Relaxed structures from a DFT study of Ge on Si's site near the interface of SiO2 on Si0.75Ge0.25(001) strained to Si

They can include metastable forms and reference structures, such as a clean host or a free molecule. Learned potentials proposed many of the starting structures, and made any amorphous part.

A periodic cell (Ge21H6O69Si112, charge -2), relaxed in r2SCAN:
208
Lattice="10.8886 0 0 0 10.8886 0 0.5327 0.1803 30.2467" pbc="T T T"
O 2.842 8.235 0.13
O 8.333 2.749 0.255
Si 1.689 7.146 0.617
Si 3.97 9.34 0.646
Si 1.335 1.285 0.735
Si 4.421 4.147 0.67
Si 7.274 1.602 0.806
Si 7.484 7.406 0.82
Si 9.165 9.116 0.798
Si 9.434 3.813 0.886
Si 2.835 5.452 1.861
Si 2.878 0.06 1.994
Si 8.336 5.546 2.024
Si 0.119 8.227 1.997
Si 5.598 8.236 1.968
Si 5.699 2.802 2.081
Si 8.317 10.874 2.118
Si 0.073 2.626 2.167
Si 4.242 1.436 3.349
Si 1.529 4.086 3.315
Si 4.219 6.816 3.278
Si 7.016 4.176 3.435
Si 9.726 6.835 3.407
Si 1.505 9.578 3.359
Si 6.879 9.575 3.429
Si 9.635 1.315 3.532
Si 2.895 2.788 4.707
Si 2.89 8.196 4.662
Si 8.321 8.213 4.709
Ge 5.525 0.038 4.804
Si 8.329 2.782 4.788
Ge 0.155 5.413 4.766
Ge 5.538 5.473 4.762
Ge 0.142 10.845 4.846
Ge 1.556 6.85 6.137
Ge 1.544 1.425 6.161
Ge 6.952 1.433 6.19
Si 4.198 4.098 6.167
Si 9.674 4.072 6.196
Ge 6.97 6.873 6.159
Si 4.166 9.515 6.154
Si 9.624 9.496 6.194
Si 5.548 2.774 7.548
Si 8.314 5.438 7.522
Si 2.877 5.451 7.545
Si 5.546 8.211 7.532
Si 11.005 8.165 7.522
Si 2.857 10.88 7.532
Si 8.306 10.891 7.545
Si 11.019 2.738 7.56
Si 4.19 1.395 8.868
Si 9.64 1.386 8.908
Si 1.522 4.077 8.893
Si 6.961 4.091 8.89
Si 4.206 6.847 8.904
Si 9.652 6.811 8.876
Si 1.488 9.518 8.873
Si 6.928 9.544 8.893
Si 8.296 8.169 10.208
Si 2.88 2.742 10.26
Si 8.302 2.753 10.273
Ge 5.565 5.436 10.274
Ge 10.999 5.409 10.259
Si 2.85 8.209 10.256
Ge 5.524 10.915 10.261
Ge 10.985 10.852 10.277
Si 9.589 9.47 11.641
Ge 1.526 1.372 11.664
Ge 6.9 1.426 11.699
Si 4.213 4.065 11.683
Si 9.649 4.066 11.691
Ge 1.517 6.803 11.666
Ge 6.972 6.837 11.685
Si 4.154 9.573 11.669
Si 11.022 2.719 13.024
Si 2.905 5.42 13.048
Si 10.921 8.107 12.992
Si 5.538 8.238 12.974
Si 8.226 10.815 12.975
Si 5.518 2.781 13.143
Si 8.326 5.424 13.075
Si 2.849 10.897 13.115
Si 9.605 1.285 14.239
Si 4.253 6.885 14.347
Si 1.406 9.433 14.298
Si 1.544 4.05 14.379
Si 6.866 9.525 14.405
Si 4.167 1.422 14.533
Si 6.967 4.126 14.478
Si 9.631 6.801 14.474
Si 10.878 10.739 15.575
Si 8.36 2.642 15.678
Si 2.789 8.154 15.674
Ge 11.074 5.404 15.785
Ge 5.752 5.729 15.812
Si 8.25 8.212 15.777
Si 3.011 2.974 15.908
Ge 5.561 10.916 15.879
O 1.045 0.842 16.355
Si 10.059 3.614 16.955
Si 7.283 1.155 17.127
Si 4.191 4.598 17.05
Si 1.799 6.565 17.087
Si 3.939 9.609 17.067
Si 9.39 9.744 17.068
Si 0.801 2.02 17.433
O 2.309 2.629 17.421
Ge 6.913 7.172 17.47
O 3.011 5.599 17.633
O 8.35 10.897 17.645
H 3.018 10.521 17.804
O 4.995 3.973 18.332
H 9.634 3.974 18.322
O 6.792 2.006 18.442
O 1.092 7.208 18.414
O 9.973 8.966 18.406
Si 5.312 8.549 18.574
O 0.342 1.306 18.817
Si 6.301 3.407 19.081
O 7.526 4.477 19.149
Si 10.615 7.663 19.131
O 9.576 6.406 19.159
Si 7.987 6.037 19.343
O 5.914 9.826 19.451
O 4.703 7.523 19.723
Si 10.906 1.233 20.38
O 5.829 3.118 20.589
O 11.023 8.108 20.638
O 9.307 1.137 20.703
O 7.747 6.359 20.942
Si 5.614 10.376 20.944
O 0.688 10.749 20.944
O 4.66 0.785 21.024
O 0.619 2.554 21.074
O 3.252 2.94 21.246
Si 4.512 7.648 21.326
Si 4.728 2.341 21.464
Si 10.933 9.409 21.587
O 7.023 10.816 21.584
O 2.996 7.207 21.685
Si 8.576 0.211 21.827
O 1.542 4.885 21.777
O 4.858 9.181 21.753
Si 1.809 3.275 21.891
O 9.358 9.684 21.878
O 5.503 6.676 22.145
Si 7.007 6.146 22.37
Si 2.332 6.042 22.593
O 7.004 4.588 22.84
O 5.255 2.537 22.986
O 0.822 9.144 22.972
O 8.722 0.959 23.247
O 3.531 5.276 23.348
O 1.875 2.707 23.401
O 7.668 7.018 23.571
O 1.363 6.694 23.706
Si 6.235 3.532 23.812
H 1.201 2.837 24.073
Si 0.663 8.074 24.169
O 10 7.78 24.407
O 7.272 2.615 24.649
Si 8.079 1.216 24.7
O 5.382 4.377 24.893
Si 3.993 5.191 24.882
Si 8.561 7.289 24.895
O 7.119 10.858 25.115
O 4.203 6.68 25.464
O 1.311 8.654 25.508
O 9.33 1.332 25.719
O 2.814 4.435 25.659
O 8.714 5.906 25.73
O 7.958 8.455 25.853
O 5.438 8.927 26.028
H 2.831 10.59 26.07
O 0.855 2.79 26.238
Si 6.889 9.637 26.167
Si 4.566 7.708 26.659
Si 2.133 9.442 26.658
Ge 10.19 2.276 26.885
Si 2.096 3.658 26.855
O 9.279 3.716 27.19
Si 8.973 5.31 27.218
O 3.217 8.376 27.253
O 3.171 2.675 27.542
O 5.361 4.189 27.669
O 6.997 10.276 27.652
O 5.374 6.87 27.786
O 1.104 9.972 27.781
O 1.598 4.761 27.904
O 10.226 6.117 27.879
O 5.395 1.486 27.994
O 7.62 5.51 28.063
O 10.44 1.228 28.234
Si 4.606 2.87 28.267
Si 6.04 5.503 28.365
Si 6.19 0.28 28.751
Si 0.569 5.6 28.822
Si 11.084 10.754 28.871
O 9.954 9.751 29.447
O 1.403 6.794 29.515
O 5.147 10.208 29.53
H 7.73 7.352 29.631
O 7.245 0.991 29.728
O 4.42 3.182 29.841
H 2.346 2.383 29.941
O 10.831 4.567 29.869
O 5.792 5.401 29.96
O 1.063 0.282 30.156

A periodic cell (Ge21H6O69Si112, charge -1, net moment 1 μB), relaxed in r2SCAN:
208
Lattice="10.8886 0 0 0 10.8886 0 0.5327 0.1803 30.2467" pbc="T T T"
O 2.835 8.202 0.149
O 8.336 2.718 0.243
Si 1.68 7.111 0.616
Si 3.963 9.313 0.644
Si 1.32 1.237 0.719
Si 4.423 4.135 0.67
Si 7.272 1.568 0.776
Si 9.459 3.778 0.838
Si 7.474 7.37 0.808
Si 9.159 9.079 0.8
Si 2.833 5.428 1.868
Si 2.868 0.031 1.993
Si 8.351 5.512 1.991
Si 0.119 8.197 1.999
Si 5.597 8.205 1.964
Si 5.703 2.771 2.066
Si 8.311 10.851 2.108
Si 0.077 2.598 2.156
Si 4.241 1.408 3.34
Si 1.523 4.061 3.316
Si 4.219 6.788 3.28
Si 7.024 4.147 3.413
Si 9.723 6.799 3.398
Si 1.498 9.552 3.362
Si 6.873 9.553 3.423
Si 9.636 1.288 3.519
Si 2.894 2.761 4.709
Si 2.889 8.173 4.668
Si 8.317 8.186 4.708
Si 8.332 2.755 4.783
Ge 0.157 5.392 4.768
Ge 5.549 5.445 4.75
Ge 0.14 10.823 4.843
Ge 5.524 10.907 4.801
Ge 1.552 6.828 6.136
Ge 1.539 1.4 6.156
Ge 6.951 1.411 6.183
Si 4.203 4.076 6.16
Si 9.674 4.052 6.192
Ge 6.964 6.845 6.152
Si 4.167 9.498 6.152
Si 9.623 9.475 6.191
Si 5.555 2.755 7.548
Si 2.882 5.436 7.543
Si 8.315 5.422 7.521
Si 11.009 8.147 7.526
Si 5.551 8.191 7.53
Si 2.855 10.867 7.533
Si 8.306 10.876 7.545
Si 0.134 2.72 7.56
Si 4.191 1.379 8.869
Si 9.643 1.367 8.913
Si 1.524 4.062 8.893
Si 6.96 4.078 8.895
Si 4.21 6.829 8.907
Si 9.655 6.791 8.878
Si 1.487 9.505 8.88
Si 6.927 9.529 8.893
Si 8.299 8.155 10.213
Si 2.885 2.731 10.265
Si 8.304 2.74 10.282
Ge 5.573 5.428 10.283
Ge 11.004 5.395 10.263
Si 2.853 8.194 10.265
Ge 10.994 10.846 10.286
Ge 5.526 10.902 10.263
Si 9.593 9.463 11.642
Ge 1.531 1.364 11.672
Ge 6.894 1.413 11.697
Si 4.218 4.059 11.688
Si 9.655 4.057 11.697
Ge 1.516 6.787 11.667
Ge 6.976 6.826 11.691
Si 4.162 9.562 11.676
Si 11.032 2.711 13.037
Si 10.93 8.096 12.995
Si 5.548 8.229 12.986
Si 8.222 10.812 12.976
Si 2.909 5.418 13.058
Si 8.332 5.421 13.086
Si 2.855 10.894 13.124
Si 5.529 2.774 13.152
Si 9.601 1.281 14.24
Si 1.411 9.423 14.302
Si 1.55 4.048 14.396
Si 4.261 6.878 14.359
Si 6.872 9.522 14.416
Si 4.176 1.415 14.548
Si 6.971 4.126 14.491
Si 9.639 6.796 14.486
Si 10.887 10.742 15.572
Si 8.365 2.641 15.69
Si 2.794 8.148 15.684
Ge 11.082 5.405 15.803
Ge 5.761 5.731 15.831
Si 8.263 8.215 15.79
Si 3.018 2.967 15.931
Ge 5.57 10.912 15.893
O 1.064 0.873 16.298
Si 10.067 3.613 16.965
Si 7.289 1.156 17.142
Si 4.199 4.596 17.071
Si 1.806 6.566 17.108
Si 3.941 9.606 17.075
Si 9.407 9.752 17.081
Si 0.801 2.006 17.424
O 2.311 2.618 17.437
Ge 6.925 7.181 17.484
O 3.019 5.599 17.646
O 8.358 10.899 17.649
H 3.014 10.525 17.794
O 5.005 3.973 18.347
H 9.644 3.973 18.332
O 1.1 7.213 18.43
O 9.986 8.969 18.409
O 6.798 2.008 18.451
Si 5.323 8.565 18.59
O 11.19 1.225 18.755
Si 6.314 3.41 19.098
O 7.54 4.48 19.142
O 9.585 6.419 19.181
Si 10.626 7.674 19.153
Si 7.999 6.038 19.357
O 5.908 9.864 19.438
O 4.741 7.54 19.748
Si 10.918 1.254 20.339
O 5.849 3.126 20.607
O 11.036 8.144 20.649
O 9.331 1.2 20.72
O 0.674 2.618 20.888
O 7.735 6.351 20.947
Si 5.627 10.42 20.936
O 0.701 10.792 20.949
O 4.645 0.809 21.022
O 3.261 2.996 21.246
Si 4.55 7.683 21.353
Si 4.719 2.366 21.466
O 7.037 10.893 21.541
O 1.583 4.985 21.627
Si 10.937 9.453 21.592
O 3.025 7.29 21.716
Si 8.587 0.265 21.827
Si 1.78 3.366 21.788
O 4.922 9.212 21.767
O 9.359 9.731 21.859
O 5.507 6.683 22.18
Si 7.011 6.139 22.385
Si 2.317 6.096 22.546
O 7.001 4.582 22.856
O 5.218 2.558 22.999
O 0.807 9.187 22.985
O 8.696 0.976 23.266
O 1.512 2.844 23.291
O 3.468 5.279 23.34
O 1.317 6.71 23.65
O 7.692 7.011 23.569
Si 6.215 3.537 23.825
H 1.957 3.249 24.043
Si 0.656 8.094 24.161
O 9.999 7.816 24.443
Si 8.028 1.199 24.713
O 7.218 2.6 24.678
O 5.355 4.411 24.883
Si 3.928 5.157 24.874
Si 8.565 7.287 24.903
O 7.06 10.828 25.088
O 2.769 4.243 25.542
O 1.35 8.636 25.495
O 4.042 6.61 25.553
O 8.724 5.898 25.731
O 9.243 1.285 25.775
O 7.929 8.435 25.858
O 5.399 8.852 25.977
Si 6.835 9.6 26.135
H 2.811 10.611 26.086
O 0.82 2.709 26.338
Si 4.509 7.683 26.675
Si 2.118 9.453 26.66
Si 2.061 3.61 26.849
Ge 10.129 2.236 26.912
O 9.245 3.699 27.204
Si 8.954 5.294 27.217
O 3.204 8.411 27.295
O 3.147 2.673 27.579
O 6.925 10.238 27.625
O 5.338 4.179 27.675
O 1.622 4.822 27.808
O 5.339 6.86 27.799
O 1.058 9.971 27.762
O 10.199 6.093 27.907
O 5.374 1.478 28.005
O 7.595 5.512 28.051
O 10.35 1.19 28.275
Si 4.589 2.862 28.279
Si 6.019 5.497 28.361
Si 6.165 0.257 28.735
Si 0.578 5.573 28.789
Si 11.039 10.726 28.867
O 1.391 6.757 29.525
O 9.937 9.693 29.451
O 5.127 10.197 29.54
H 7.728 7.34 29.615
O 7.244 0.949 29.706
O 10.89 4.482 29.82
H 2.346 2.325 29.925
O 4.408 3.169 29.857
O 5.788 5.389 29.964
O 1.026 0.242 30.159

A periodic cell (Ge21H6O69Si112, charge -1, net moment 1 μB), relaxed in r2SCAN:
208
Lattice="10.8886 0 0 0 10.8886 0 0.5327 0.1803 30.2467" pbc="T T T"
O 2.834 8.224 0.143
O 8.326 2.739 0.262
Si 1.677 7.133 0.608
Si 3.965 9.333 0.636
Si 1.319 1.271 0.724
Si 4.412 4.142 0.656
Si 7.263 1.59 0.795
Si 7.472 7.395 0.805
Si 9.157 9.109 0.787
Si 9.431 3.808 0.873
Si 2.827 5.443 1.858
Si 2.869 0.055 1.986
Si 8.328 5.54 2.014
Si 0.113 8.218 1.99
Si 5.593 8.225 1.963
Si 5.69 2.794 2.071
Si 8.308 10.868 2.113
Si 0.069 2.622 2.163
Si 4.236 1.426 3.344
Si 1.519 4.083 3.316
Si 4.214 6.803 3.274
Si 7.006 4.168 3.426
Si 9.72 6.825 3.401
Si 1.496 9.572 3.353
Si 6.87 9.569 3.425
Si 9.632 1.305 3.524
Si 2.889 2.78 4.71
Si 2.885 8.191 4.661
Si 8.314 8.207 4.713
Ge 5.523 0.036 4.802
Si 8.325 2.774 4.784
Ge 0.154 5.414 4.767
Ge 5.536 5.467 4.759
Ge 0.139 10.84 4.843
Ge 1.551 6.847 6.135
Si 4.165 9.514 6.149
Ge 1.537 1.416 6.157
Ge 6.949 1.427 6.185
Si 4.196 4.093 6.165
Si 9.672 4.07 6.19
Ge 6.962 6.863 6.154
Si 9.622 9.494 6.192
Si 5.552 2.771 7.548
Si 8.313 5.438 7.521
Si 2.877 5.454 7.544
Si 5.548 8.208 7.53
Si 11.008 8.164 7.525
Si 2.855 10.882 7.532
Si 8.305 10.893 7.546
Si 11.02 2.737 7.559
Si 4.192 1.394 8.869
Si 9.643 1.383 8.913
Si 1.521 4.078 8.893
Si 6.959 4.092 8.895
Si 4.209 6.845 8.906
Si 9.655 6.806 8.877
Si 1.487 9.521 8.879
Si 6.926 9.544 8.893
Si 8.299 8.17 10.212
Si 2.885 2.746 10.263
Si 8.304 2.755 10.282
Ge 5.573 5.443 10.281
Ge 11.003 5.411 10.264
Si 2.853 8.21 10.265
Ge 5.528 10.917 10.264
Ge 10.994 10.86 10.285
Si 9.595 9.476 11.641
Ge 1.534 1.377 11.669
Ge 6.899 1.425 11.699
Si 4.219 4.072 11.686
Si 9.656 4.07 11.696
Ge 1.517 6.803 11.667
Ge 6.978 6.839 11.688
Si 4.163 9.575 11.675
Si 11.034 2.723 13.034
Si 10.931 8.11 12.997
Si 5.551 8.242 12.983
Si 8.229 10.825 12.979
Si 5.531 2.787 13.149
Si 2.911 5.432 13.055
Si 8.333 5.433 13.084
Si 2.856 10.906 13.122
Si 9.611 1.291 14.244
Si 1.413 9.438 14.303
Si 1.552 4.059 14.39
Si 4.264 6.89 14.355
Si 6.876 9.532 14.414
Si 4.179 1.426 14.544
Si 6.975 4.135 14.488
Si 9.641 6.805 14.485
Si 10.891 10.751 15.583
Si 8.37 2.651 15.687
Si 2.799 8.162 15.681
Ge 11.085 5.412 15.8
Ge 5.764 5.739 15.823
Si 8.261 8.22 15.79
Si 3.022 2.98 15.922
Ge 5.574 10.924 15.889
O 1.061 0.867 16.336
Si 10.07 3.621 16.967
Si 7.295 1.163 17.137
Si 4.203 4.606 17.062
Si 1.811 6.576 17.1
Si 3.948 9.619 17.071
Si 9.405 9.753 17.081
Si 0.81 2.022 17.442
O 2.318 2.636 17.43
Ge 6.925 7.181 17.481
O 3.022 5.607 17.637
O 8.363 10.906 17.647
H 3.024 10.536 17.796
O 5.008 3.981 18.338
H 9.641 3.984 18.33
O 6.801 2.015 18.445
O 1.103 7.22 18.421
O 9.987 8.974 18.412
Si 5.319 8.559 18.582
O 0.341 1.28 18.804
Si 6.312 3.414 19.092
O 7.538 4.485 19.146
Si 10.626 7.671 19.145
O 9.587 6.415 19.16
Si 8.001 6.041 19.354
O 5.919 9.838 19.45
O 4.708 7.529 19.72
Si 10.913 1.231 20.376
O 5.841 3.122 20.596
O 11.032 8.117 20.649
O 9.315 1.14 20.701
O 7.755 6.363 20.946
Si 5.62 10.383 20.948
O 4.666 0.791 21.025
O 0.631 2.567 21.034
O 0.698 10.756 20.952
O 3.26 2.95 21.236
Si 4.516 7.652 21.327
Si 4.732 2.348 21.468
Si 10.942 9.418 21.601
O 7.031 10.82 21.582
O 2.998 7.215 21.682
Si 8.583 0.219 21.829
O 1.546 4.895 21.757
O 4.866 9.185 21.751
Si 1.812 3.284 21.869
O 9.366 9.693 21.885
O 5.506 6.675 22.138
Si 7.008 6.146 22.373
Si 2.332 6.046 22.585
O 7.008 4.588 22.841
O 5.254 2.543 22.991
O 0.826 9.15 22.986
O 8.722 0.972 23.246
O 3.53 5.275 23.34
O 1.86 2.711 23.378
O 7.663 7.021 23.573
O 1.364 6.692 23.7
Si 6.236 3.536 23.816
H 1.174 2.835 24.037
Si 0.663 8.068 24.173
O 10 7.771 24.407
Si 8.071 1.216 24.698
O 7.267 2.617 24.657
O 5.384 4.388 24.893
Si 3.985 5.189 24.876
Si 8.559 7.287 24.894
O 7.111 10.854 25.104
O 4.177 6.676 25.469
O 1.305 8.636 25.521
O 2.813 4.415 25.646
O 9.316 1.319 25.728
O 8.705 5.901 25.731
O 7.96 8.454 25.854
O 5.435 8.917 26.016
H 2.812 10.593 26.066
O 0.843 2.78 26.235
Si 6.884 9.631 26.154
Si 4.557 7.707 26.653
Si 2.127 9.439 26.659
Si 2.086 3.649 26.841
Ge 10.179 2.269 26.883
O 9.274 3.711 27.2
Si 8.961 5.303 27.215
O 3.22 8.386 27.261
O 3.154 2.668 27.545
O 6.987 10.27 27.642
O 5.347 4.183 27.669
O 5.366 6.867 27.783
O 1.101 9.966 27.79
O 1.59 4.76 27.887
O 10.209 6.112 27.887
O 5.382 1.481 27.995
O 7.61 5.5 28.066
O 10.433 1.226 28.239
Si 4.591 2.864 28.261
Si 6.029 5.499 28.355
Si 6.182 0.272 28.737
Si 0.562 5.591 28.808
Si 11.07 10.748 28.865
O 9.938 9.742 29.442
O 1.393 6.783 29.512
O 5.143 10.2 29.527
H 7.723 7.347 29.615
O 7.237 0.977 29.722
O 4.405 3.174 29.84
H 2.335 2.361 29.926
O 10.838 4.554 29.864
O 5.78 5.399 29.956
O 1.034 0.265 30.169

A periodic cell (Ge21H6O69Si112), relaxed in r2SCAN:
208
Lattice="10.8886 0 0 0 10.8886 0 0.5327 0.1803 30.2467" pbc="T T T"
O 8.325 2.712 0.249
O 2.826 8.194 0.159
Si 1.667 7.101 0.603
Si 3.955 9.31 0.631
Si 1.303 1.228 0.704
Si 4.411 4.13 0.653
Si 7.259 1.559 0.763
Si 9.45 3.777 0.824
Si 7.46 7.363 0.789
Si 9.148 9.076 0.785
Si 2.822 5.422 1.859
Si 2.857 0.03 1.981
Si 8.337 5.51 1.98
Si 0.111 8.191 1.987
Si 5.59 8.198 1.955
Si 0.07 2.597 2.146
Si 5.691 2.765 2.053
Si 8.301 10.847 2.1
Si 4.232 1.401 3.333
Si 1.51 4.061 3.312
Si 4.213 6.777 3.272
Si 1.487 9.549 3.35
Si 7.01 4.141 3.402
Si 9.714 6.793 3.389
Si 6.862 9.55 3.415
Si 9.633 1.281 3.508
Si 2.886 2.756 4.71
Ge 5.545 5.442 4.746
Si 2.881 8.17 4.664
Si 8.308 8.183 4.712
Si 8.327 2.751 4.778
Ge 0.153 5.396 4.765
Ge 0.136 10.822 4.837
Ge 5.521 10.908 4.797
Ge 1.546 6.827 6.132
Ge 6.954 6.837 6.146
Si 4.164 9.499 6.146
Ge 1.529 1.393 6.151
Ge 6.946 1.407 6.177
Si 4.2 4.075 6.156
Si 9.672 4.053 6.183
Si 9.621 9.477 6.188
Si 5.559 2.755 7.548
Si 2.879 5.443 7.542
Si 8.312 5.427 7.521
Si 5.553 8.191 7.529
Si 11.013 8.15 7.529
Si 2.852 10.872 7.533
Si 8.304 10.883 7.547
Si 0.136 2.721 7.56
Si 4.194 1.38 8.87
Si 9.647 1.367 8.918
Si 1.521 4.067 8.894
Si 6.957 4.083 8.899
Si 4.213 6.829 8.91
Si 9.659 6.79 8.88
Si 1.484 9.512 8.886
Si 6.924 9.533 8.894
Si 8.302 8.16 10.218
Si 2.89 2.737 10.269
Si 8.306 2.745 10.291
Ge 5.58 5.437 10.291
Ge 11.01 5.402 10.27
Si 2.856 8.199 10.274
Ge 5.531 10.908 10.268
Ge 11.002 10.857 10.296
Si 9.599 9.472 11.643
Ge 1.539 1.371 11.678
Ge 6.895 1.417 11.7
Si 4.223 4.068 11.692
Si 9.661 4.064 11.704
Ge 1.518 6.792 11.672
Ge 6.982 6.831 11.696
Si 4.17 9.567 11.681
Si 11.044 2.718 13.047
Si 10.939 8.103 13.004
Si 5.56 8.236 12.995
Si 8.227 10.824 12.983
Si 2.915 5.431 13.066
Si 8.339 5.432 13.096
Si 2.862 10.905 13.133
Si 5.54 2.783 13.159
Si 9.607 1.29 14.247
Si 1.419 9.432 14.31
Si 1.558 4.059 14.407
Si 4.271 6.886 14.368
Si 6.881 9.531 14.425
Si 6.979 4.136 14.502
Si 9.649 6.803 14.497
Si 4.186 1.422 14.558
Si 10.899 10.755 15.582
Si 8.376 2.653 15.698
Si 2.804 8.159 15.691
Ge 11.093 5.415 15.815
Ge 5.772 5.743 15.84
Si 8.274 8.225 15.8
Si 3.028 2.977 15.944
Ge 5.581 10.921 15.902
O 1.076 0.896 16.287
Si 10.077 3.623 16.977
Si 4.21 4.606 17.082
Si 1.817 6.579 17.119
Si 3.95 9.618 17.08
Si 9.42 9.763 17.093
Si 7.299 1.166 17.15
Si 0.81 2.011 17.434
O 2.319 2.627 17.444
Ge 6.937 7.191 17.492
O 3.029 5.61 17.648
O 8.369 10.909 17.65
H 3.019 10.541 17.787
H 9.65 3.986 18.34
O 5.017 3.984 18.352
O 1.11 7.226 18.435
O 9.996 8.977 18.415
O 6.805 2.018 18.452
Si 5.33 8.575 18.596
O 11.194 1.214 18.749
Si 6.324 3.418 19.107
O 7.55 4.488 19.139
O 9.595 6.427 19.179
Si 10.636 7.683 19.165
Si 8.012 6.042 19.365
O 5.914 9.876 19.436
O 4.745 7.546 19.744
Si 10.924 1.255 20.339
O 5.857 3.131 20.612
O 9.337 1.203 20.716
O 11.042 8.151 20.659
O 0.682 2.626 20.865
Si 5.632 10.428 20.938
O 4.65 0.816 21.02
O 7.743 6.355 20.95
O 0.709 10.796 20.953
O 3.267 3.003 21.237
Si 4.552 7.688 21.352
Si 4.722 2.372 21.468
O 7.043 10.898 21.539
O 1.585 4.991 21.615
Si 10.943 9.461 21.602
O 3.026 7.295 21.709
Si 8.592 0.272 21.827
Si 1.783 3.372 21.775
O 4.927 9.215 21.762
O 9.364 9.739 21.863
O 5.509 6.684 22.172
Si 7.012 6.141 22.386
Si 2.319 6.099 22.537
O 7.002 4.585 22.857
O 5.218 2.561 23.001
O 0.808 9.192 22.997
O 8.697 0.988 23.264
O 1.507 2.843 23.274
O 3.469 5.28 23.331
O 1.321 6.711 23.644
O 7.689 7.016 23.569
Si 6.215 3.541 23.827
H 1.96 3.238 24.026
Si 0.658 8.089 24.164
O 10.002 7.804 24.447
Si 8.021 1.2 24.708
O 7.215 2.604 24.684
O 5.353 4.416 24.884
Si 3.925 5.157 24.866
Si 8.564 7.286 24.902
O 7.052 10.827 25.078
O 2.765 4.239 25.532
O 1.349 8.625 25.504
O 4.03 6.608 25.552
O 8.707 5.895 25.732
O 9.231 1.272 25.781
O 7.931 8.437 25.856
O 5.397 8.847 25.967
Si 6.832 9.597 26.12
H 2.801 10.613 26.091
O 0.813 2.702 26.324
Si 4.506 7.681 26.667
Si 2.117 9.448 26.661
Si 2.053 3.604 26.832
Ge 10.124 2.231 26.9
O 9.246 3.695 27.208
Si 8.944 5.287 27.212
O 3.209 8.414 27.301
O 3.135 2.667 27.572
O 6.918 10.233 27.615
O 5.328 4.175 27.673
O 1.613 4.812 27.799
O 5.34 6.859 27.793
O 1.057 9.959 27.772
O 10.187 6.092 27.906
O 5.364 1.474 28.002
O 7.591 5.498 28.061
O 10.354 1.191 28.273
Si 4.576 2.857 28.268
Si 6.012 5.493 28.351
Si 6.156 0.25 28.72
Si 0.57 5.566 28.773
Si 11.029 10.721 28.859
O 9.919 9.69 29.443
O 1.383 6.749 29.516
O 5.121 10.191 29.533
H 7.719 7.338 29.596
O 7.234 0.936 29.701
O 10.887 4.481 29.817
H 2.331 2.307 29.904
O 4.392 3.161 29.85
O 5.774 5.389 29.958
O 0.998 0.227 30.171
